{"formula": "orthorhombic zinc germanium dinitride", "case": "(010) facet, 13.0 Å film", "xc": "HSE06@PBE", "conduction band minimum below the vacuum level [eV]": 4.1}
{"formula": "SnGe7", "sg": "P3m1", "case": "V_{Ge}× (site 4 of 7), 32-atom cell, Sn-rich", "xc": "r2SCAN", "E_form [eV]": 2.5}
{"formula": "TaTi3Zn2Si2", "sg": "Fmm2", "xc": "PBEsol", "electronic DOS in a window of about ±0.4 eV centered on the Fermi energy [states/eV per atom]": 0.658, "mixing energy relative to Ti2ZnSi and Ta2ZnSi in the Pmmm structure [meV/atom]": -10.84}
{"formula": "scandium orthoaluminate", "sg": "R3c", "lab value": "ScAlO3 (Pnma): transverse speed of sound = 4.86 km/s (polycrystal, bulk density 4.15 g/cm3); ScAlO3 (perovskite, Pnma): longitudinal speed of sound = 10.08 km/s (isotropic aggregate)", "xc": "PBEsol", "longitudinal acoustic velocity (polycrystalline average) [km/s]": 8.947, "polycrystalline transverse sound velocity [km/s]": 5.025, "Debye temperature (elastic) [K]": 779.6}
{"formula": "InTe", "sg": "I4/mcm", "case": "Sb substituting for In (10-fold site), 1 in 16", "xc": "PBEsol", "cell parameter a [angstrom]": 8.163, "c [angstrom]": 7.183, "mean distance between the dopant and its 10 nearest neighbours [angstrom]": 3.395, "change in cell volume per atom [%]": -2.042}
{"formula": "calcium ruthenium trioxide", "sg": "Pnma", "case": "(100) facet, 5.5 Å film", "xc": "PBEsol", "remark": "doubtful", "E_surf [J m-2]": 1.3}
{"formula": "ScZr2C3", "sg": "I4/mmm", "case": "(001) surface, 6.9 Å film", "xc": "PBEsol", "remark": "doubtful: it includes the strain energy of another functional's geometry", "E_surf [J m-2]": 1.8}
{"formula": "EuVSe4", "sg": "I41/amd", "xc": "LAK", "remark": "doubtful: it includes the strain energy of another functional's geometry", "ΔEf [eV/atom]": -1.0}
{"formula": "Rb3Au3Sb2", "sg": "R-3m", "xc": "revTPSS", "calculated maximum gap around the Fermi energy [eV]": 1.132, "calculated energy separation between the highest filled and lowest empty states [eV]": 1.132}
{"formula": "AlSb", "sg": "F-43m", "case": "(110) surface, 6.5 Å film", "xc": "PBE", "remark": "doubtful: it includes the strain energy of another functional's geometry", "E_surf [J m-2]": 0.6}
{"formula": "CuSnO2", "sg": "P4mm", "case": "2D sheet, 2 layers", "xc": "rev-vdW-DF2", "energy of cleavage [J m-2]": 0.3}
{"formula": "GaAl5N6", "case": "(10-10) surface slab, about 9 Å thick ({11-20} on the underlying hexagonal axes), with In for the outermost Al", "xc": "PBEsol", "mean nearest-neighbour distance [angstrom]": 1.931, "separation of the outermost nuclei along the surface normal [angstrom]": 8.379, "nearest-neighbor distance between a substituted site and the rest of the film [angstrom]": 2.113}
{"formula": "SiGe3C4", "sg": "P-43m", "case": "Bi_{Si}, 1 in 4", "xc": "optB88-vdW", "remark": "doubtful: the moment doesn't fit the electron count, so bands are partly filled on this k-mesh", "total spin moment per cell [Bohr magnetons]": 0.775, "maximum spin magnetic moment on a single atom [Bohr magnetons]": 0.090}
{"formula": "W3MoS4Se4", "sg": "P3m1", "xc": "optB88-vdW", "calculated maximum gap around the Fermi energy [eV]": 0.686, "calculated energy separation between the highest filled and lowest empty states [eV]": 0.686}
{"formula": "InGaAl2P4", "sg": "R3m", "case": "(11-20) facet, 7.9 Å film", "xc": "PBE", "remark": "doubtful: it includes the strain energy of another functional's geometry", "E_surf [J m-2]": 0.7}
{"formula": "Ca3SiN", "sg": "Pm-3m", "xc": "PBEsol", "B0 [GPa]": 62}
{"formula": "Tl3ClBr2", "sg": "P-6m2", "case": "neutral Cl vacancy, under -2.4% of biaxial strain in the (0001) plane (on the ordered crystal's own axes), 24-atom cell", "xc": "PBE", "remark": "doubtful: the moment doesn't fit the electron count, so bands are partly filled on this k-mesh", "total spin moment per cell [Bohr magnetons]": 0.778, "maximum spin magnetic moment on a single atom [Bohr magnetons]": 0.016}
{"formula": "sodium zinc antimonide", "case": "(100) surface slab, about 11 Å thick, with In for the outermost Na", "xc": "WC", "electron work function [eV]": 4.3}
{"formula": "RuCoNiCu", "sg": "I-4m2", "xc": "LDA", "remark": "doubtful: it includes the strain energy of another functional's geometry", "ΔEf [eV/atom]": 0.2}
{"formula": "GaIn2PAs2", "sg": "I-4m2", "case": "(100) facet, 6.3 Å film", "xc": "PBE", "E_surf [J m-2]": 0.6}
{"formula": "VTaTe4", "sg": "P2/m", "case": "sheet, 2 layers", "xc": "MS2", "electronic DOS in a window of about ±0.2 eV centered on the Fermi energy [states/eV per atom]": 0.400, "spin polarisation near the Fermi level [%]": 9.59, "maximum spin magnetic moment on a single atom [Bohr magnetons]": 1.558}
{"formula": "CoPt2NiSi4", "sg": "Pm", "case": "V_{Si}× (site 2 of 4), 32-atom cell, from the pure elements", "xc": "AM05", "remark": "doubtful: it includes the strain energy of another functional's geometry", "E_form [eV]": 2.9}
{"formula": "In4B2AsP5", "sg": "Cm", "xc": "PET-OMAD-S (machine-learned potential)", "volume [Å³ per atom]": 20}
{"formula": "yttrium monoaluminate", "sg": "R32", "case": "V_{Y}×, 40-atom cell", "xc": "PBE", "average outward displacement of the defect's nearest neighbors [angstrom]": 0.185, "largest displacement magnitude among host-lattice atoms [angstrom]": 0.767}